## clean Cu(111), reaction C12H28NSi* + H2 → SiMe2(nOct)(NMe2) + H* at a full inhibitor layer of (dimethylamino)dimethyl(octyl)silane (bound by SiMe2(nOct)(NMe2) → SiC12H28N* + ½ H2; 1.3 per nm²), 1.48 nm² cell
rev-vdW-DF2//r2SCAN+rVV10 results
remark: r2SCAN+rVV10 missed its lab check on layers' densities and losses; crowded by its periodic images
transition-state energy (relative to the separated reactants): 0.60 eV
largest barrier from a minimum on the path itself: 0.85 eV

## clean Ru(0001), reaction Si(OH)(OtBu)3 → C12H27O4Si* + H* (by O-H scission; Si(OH)(OtBu)3 = tris(tert-butoxy)(hydroxy)silane) at a full inhibitor layer of butanethiol (bound by BuSH → C4H9S* + ½ H2; 5.7 per nm²), less one molecule per cell,, 1.57 nm² cell
optB88-vdW//r2SCAN+rVV10 results
remark: not checked against measurements; a structure isn't fully relaxed; a surface atom is drawn up, over an unknown barrier; from a constrained structure, not a true saddle; the inhibitors move aside, over an unknown barrier
transition-state energy (relative to the separated reactants): 5.08 eV
activation barrier (from the adsorbed state): 6.12 eV
shift of the transition-state energy by the inhibitor (inhibited less uninhibited surface, each at its best site): 6.17 eV

## bare W(110), reaction [C4H9S]* + Mo(NMe2)4 → NMe2* + [C4H9S]Mo(NMe2)3 (Mo(NMe2)4 = tetrakis(dimethylamido)molybdenum) at a full inhibitor layer of butanethiol (bound by BuSH → C4H9S* + ½ H2; 6.1 per nm²), 1.48 nm² cell
r2SCAN+rVV10 results
remark: not checked against measurements; a structure isn't fully relaxed; an inhibitor lifts off the surface, over an unknown barrier; from a constrained structure, not a true saddle; its electronic state is in doubt
transition-state energy (relative to the separated reactants): 7.54 eV
activation barrier (from the adsorbed state): 8.00 eV

## amorphous HfO2 with 6.7 OH per nm², reaction O-H* + HfCp(NMe2)3 → O-Hf(C5H5)(NMe2)2* + HNMe2 (HfCp(NMe2)3 = (cyclopentadienyl)tris(dimethylamido)hafnium) at a full inhibitor layer of octylphosphonic acid (bound by OctPO3H2 + OH* → PC8H17O3* + H* + H2O; 5.0 per nm²), 1.19 nm² cell
rev-vdW-DF2//r2SCAN+rVV10 results
remark: not checked against measurements; a structure isn't fully relaxed; from a constrained structure, not a true saddle; one patch of a glass that a learned potential made; the reference layer relaxed to a lower form
transition-state energy (relative to the separated reactants): 17.93 eV
activation barrier (from the adsorbed state): 18.50 eV
shift of the transition-state energy by the inhibitor (inhibited less uninhibited surface, each at its best site): 19.34 eV

## TiN(100) (clean surface), reaction Mo(CO)6 → Mo(CO)5* + CO* at a full inhibitor layer of benzenethiol (bound by PhSH → C6H5S* + ½ H2; 2.8 per nm²), less one molecule per cell,, 1.78 nm² cell
rev-vdW-DF2//r2SCAN+rVV10 results
remark: not checked against measurements; the inhibitors move aside, over an unknown barrier
transition-state energy (relative to the separated reactants): 0.23 eV
shift of the transition-state energy by the inhibitor (inhibited less uninhibited surface, each at its best site): 0.81 eV
reaction energy (from the separated reactants to the adsorbed products): -0.68 eV

## clean Mo(110), reaction [C4H9S]* + Al(iBu)3 → iBu* + [C4H9S]Al(iBu)2 (Al(iBu)3 = triisobutylaluminium) at a full inhibitor layer of butanethiol (bound by BuSH → C4H9S* + ½ H2; 5.9 per nm²), less one molecule per cell,, 1.54 nm² cell
optB88-vdW//r2SCAN+rVV10 results
remark: not checked against measurements; a structure isn't fully relaxed; from a constrained structure, not a true saddle
transition-state energy (relative to the separated reactants): 3.54 eV
activation barrier (from the adsorbed state): 4.53 eV

## amorphous Si3N4 with 4.3×10¹⁴ cm⁻² NH2 and 4.3×10¹⁴ cm⁻² NH, reaction N-H* + HfCl4 → N-HfCl3* + HCl at a full inhibitor layer of octylphosphonic acid (bound by OctPO3H2 + NH2* → PC8H18O3* + NH3; 4.3 per nm²), 1.16 nm² cell
rev-vdW-DF2//r2SCAN+rVV10 results
remark: not checked against measurements; from a constrained structure, not a true saddle; its edge-sharing tetrahedra may be unusually reactive; one patch of a glass that a learned potential made; the slab has a lower form
transition-state energy (relative to the separated reactants): 3.58 eV
activation barrier (from the adsorbed state): 3.89 eV
shift of the transition-state energy by the inhibitor (inhibited less uninhibited surface, each at its best site): 4.65 eV

## dried amorphous SiO2, with strained, exposed Si and 1.4 free OH per nm², reaction [C6H5N]H* + Ru(EtCp)2 → [C6H5N]Ru(EtCp)* + EtCpH (Ru(EtCp)2 = bis(ethylcyclopentadienyl)ruthenium) at a full inhibitor layer of aniline (bound by aniline → C6H6N* + H*; 1.4 per nm²), 1.45 nm² cell
rev-vdW-DF2//r2SCAN+rVV10 results
remark: not checked against measurements; one patch of a glass that a learned potential made; the slab has a lower form
transition-state energy (relative to the separated reactants): 1.95 eV
activation barrier (from the adsorbed state): 2.81 eV
reaction energy (from the separated reactants to the adsorbed products): 0.95 eV
reaction energy (from the separated reactants to the separated products): 1.86 eV